Simulation summary

At the ωB97M-V//ωB97X-D3(BJ) level, the gas-phase dissociative ionization e⁻ + tBuCl → CH3CClCH3 + CH3⁺ + 2 e⁻ (parent molecule: tert-butyl chloride) shows a thermodynamic threshold (T = 0 K) of 13.42 eV.

At the ωB97M-V//ωB97X-D3(BJ) level, the gas-phase dissociative electron attachment e⁻ + BH2Ph → BH2⁻ + Ph (remark: not checked against measurements; a ground state's spin is unsure) shows a thermodynamic threshold (T = 0 K) of 4.93 eV.

At the PBE0-D3(BJ)//ωB97X-D3(BJ) level, the electron-impact fragmentation of CF<sub>3</sub>COF gas into the cation CF<sub>3</sub>CO⁺ and the atomic anion F⁻ (parent molecule: trifluoroacetyl fluoride) (remark: not checked against measurements) shows a thermodynamic threshold (T = 0 K) of 10.53 eV.

At the ωB97M-V//ωB97X-D3(BJ) level, the gas-phase electron-impact dissociative ionization e + SO(OH) → S(OH)⁺ + O + 2e (remark: not checked against measurements) shows a thermodynamic threshold (T = 0 K) of 14.38 eV.

At the B2GP-PLYP-D3(BJ)//ωB97X-D3(BJ) level, the gas-phase dissociative ionization e⁻ + AlMe2(OEt) → AlMe2⁺ + OEt + 2 e⁻ (remark: not checked against measurements; a structure keeps a stray imaginary mode) shows a thermodynamic threshold (T = 0 K) of 11.10 eV.

At the B2GP-PLYP-D3(BJ)//ωB97X-D3(BJ) level, the gas-phase dissociative electron attachment e⁻ + Se(NH2)(NEtMe) → Se(NH2)⁻ + NEtMe (remark: not checked against measurements) shows a thermodynamic threshold (T = 0 K) of 0.62 eV.

According to B2GP-PLYP-D3(BJ)//ωB97X-D3(BJ), the gas-phase dissociative ionization e⁻ + MoCl5(AsH3) → MoCl5⁺ + AsH3 + 2 e⁻ (remark: not checked against measurements) has a thermodynamic threshold (T = 0 K) of 9.50 eV.

At the r²SCAN-D4//ωB97X-D3(BJ) level, the gas-phase dissociative electron attachment e⁻ + Ir(CNMe) → Ir⁻ + CNMe (CNMe: methyl isocyanide) (remark: not checked against measurements) shows a thermodynamic threshold (T = 0 K) of 1.52 eV.

According to B2GP-PLYP-D3(BJ)//ωB97X-D3(BJ), the gas-phase dissociative ionization e⁻ + Mo(CO)5(PMe3) → Mo(CO)5⁺ + PMe3 + 2 e⁻ (remark: not checked against measurements) has a thermodynamic threshold (T = 0 K) of 10.66 eV.

According to CCSD(T)//ωB97X-D3(BJ), the gas-phase electron–MoH(CO)₂ collision process yielding the Mo(CO)₂⁺ fragment ion, a neutral H atom and 2 free electrons (remark: not checked against measurements; some of this molecule's thresholds have a large triples correction) has a thermodynamic threshold (T = 0 K) of 9.63 eV.

At the PBE0-D3(BJ)//ωB97X-D3(BJ) level, the gas-phase dissociative electron attachment e⁻ + Ge(OMe)2 → Ge(OMe)⁻ + OCH3 (remark: not checked against measurements) shows a thermodynamic threshold (T = 0 K) of 3.01 eV.

At the CCSD(T)//ωB97X-D3(BJ) level, the gas-phase dissociative ionization e⁻ + (CF3)2C=CH2 → CF3CCH2⁺ + CF3 + 2 e⁻ (parent molecule: hexafluoroisobutene) shows a thermodynamic threshold (T = 0 K) of 13.88 eV.

At the B2GP-PLYP-D3(BJ)//ωB97X-D3(BJ) level, the gas-phase dissociative electron attachment e⁻ + WCl5(NEtMe) → WCl4(NEtMe)⁻ + Cl (remark: not checked against measurements) shows a thermodynamic threshold (T = 0 K) of -0.21 eV.

According to ωB97M-V//ωB97X-D3(BJ), the gas-phase dissociative ionization e⁻ + RhMe3 → RhMe2 + CH3⁺ + 2 e⁻ (remark: not checked against measurements) has a thermodynamic threshold (T = 0 K) of 12.11 eV.

At the ωB97M-V//ωB97X-D3(BJ) level, the gas-phase dissociative ionization e⁻ + PH(tBu) → P(tBu)⁺ (rearranged) + H + 2 e⁻ (remark: not checked against measurements) shows a thermodynamic threshold (T = 0 K) of 10.25 eV.

According to r²SCAN-D4//ωB97X-D3(BJ), the electron-impact fragmentation of CH<sub>2</sub>I gas into the cation CH<sub>2</sub>⁺ and the atomic anion I⁻ (remark: not checked against measurements) has a thermodynamic threshold (T = 0 K) of 10.37 eV.

According to PBE0-D3(BJ)//ωB97X-D3(BJ), the gas-phase ion-pair formation e⁻ + Ga(EtCp)Me2 → Ga(EtCp)Me⁺ + CH3⁻ + e⁻ (remark: not checked against measurements) has a thermodynamic threshold (T = 0 K) of 8.32 eV.

According to ωB97M-V//ωB97X-D3(BJ), the gas-phase dissociative ionization e⁻ + GeMe3(NC4H8) → GeMe2(NC4H8)⁺ + CH3 + 2 e⁻ (ligand: pyrrolidino) (remark: not checked against measurements) has a thermodynamic threshold (T = 0 K) of 8.88 eV.

At the r²SCAN-D4//ωB97X-D3(BJ) level, gas-phase negative ion formation via e⁻ + SiHFClI → SiHFCl + I⁻ (remark: not checked against measurements) shows a thermodynamic threshold (T = 0 K) of 0.16 eV.

At the B2GP-PLYP-D3(BJ)//ωB97X-D3(BJ) level, the gas-phase dissociative ionization e⁻ + MoO2Cl(OMe) → MoO2(OMe) + Cl⁺ + 2 e⁻ (remark: not checked against measurements) shows a thermodynamic threshold (T = 0 K) of 17.33 eV.

At the CCSD(T)//ωB97X-D3(BJ) level, the gas-phase dissociative ionization e⁻ + GaMe(SiMe3) → Ga(SiMe3)⁺ + CH3 + 2 e⁻ (remark: not checked against measurements) shows a thermodynamic threshold (T = 0 K) of 8.37 eV.

At the PBE0-D3(BJ)//ωB97X-D3(BJ) level, the gas-phase dissociative electron attachment e⁻ + W(NtBu)(NMe2) → W(NMe2) + NtBu⁻ (remark: not checked against measurements; a ground state's spin is unsure) shows a thermodynamic threshold (T = 0 K) of 5.19 eV.

At the B2GP-PLYP-D3(BJ)//ωB97X-D3(BJ) level, the gas-phase electron-impact dissociative ionization e + ScCl<sub>2</sub>I → ScCl<sub>2</sub>⁺ + I + 2e (remark: not checked against measurements) shows a thermodynamic threshold (T = 0 K) of 10.92 eV.

According to PBE0-D3(BJ)//ωB97X-D3(BJ), loss of neutral SiH<sub>3</sub> on electron ionization of gas-phase Te(SiH<sub>3</sub>) to leave Te⁺ and 2 free electrons (remark: not checked against measurements) has a thermodynamic threshold (T = 0 K) of 11.68 eV.

At the PBE0-D3(BJ)//ωB97X-D3(BJ) level, the gas-phase dissociative ionization e⁻ + TiCpF → TiF⁺ + Cp + 2 e⁻ (remark: not checked against measurements) shows a thermodynamic threshold (T = 0 K) of 11.34 eV.

At the B2GP-PLYP-D3(BJ)//ωB97X-D3(BJ) level, the gas-phase ion-pair formation e⁻ + SiMeBr3 → SiMeBr2⁺ + Br⁻ + e⁻ (remark: not checked against measurements) shows a thermodynamic threshold (T = 0 K) of 7.78 eV.

According to CCSD(T)//ωB97X-D3(BJ), the gas-phase dissociative electron attachment e⁻ + CHFClBr → CHFBr + Cl⁻ (remark: not checked against measurements) has a thermodynamic threshold (T = 0 K) of -0.11 eV.

At the r²SCAN-D4//ωB97X-D3(BJ) level, the ionizing electron–AlH<sub>2</sub>(NH<sub>2</sub>) collision producing AlH<sub>2</sub> + NH<sub>2</sub>⁺ + 2e in the gas phase (remark: not checked against measurements) shows a thermodynamic threshold (T = 0 K) of 15.50 eV.

According to B2GP-PLYP-D3(BJ)//ωB97X-D3(BJ), the gas-phase dissociative ionization e⁻ + n-C6H14 → nBu + C2H5⁺ + 2 e⁻ (parent molecule: hexane) (remark: this method's mean absolute error is over its lab check's limit) has a thermodynamic threshold (T = 0 K) of 11.71 eV.

At the r²SCAN-D4//ωB97X-D3(BJ) level, the gas-phase dissociative electron attachment e⁻ + GaCl2(StBu) → GaCl2⁻ + StBu (remark: not checked against measurements) shows a thermodynamic threshold (T = 0 K) of 0.29 eV.

At the PBE0-D3(BJ)//ωB97X-D3(BJ) level, gas-phase negative ion formation via e⁻ + HfClBr → HfBr⁻ + Cl (remark: not checked against measurements) shows a thermodynamic threshold (T = 0 K) of 4.58 eV.

According to CCSD(T)//ωB97X-D3(BJ), the gas-phase dissociative electron attachment e⁻ + OsBr4 → OsBr3 + Br⁻ (remark: not checked against measurements; a ground state's spin is unsure) has a thermodynamic threshold (T = 0 K) of -0.77 eV.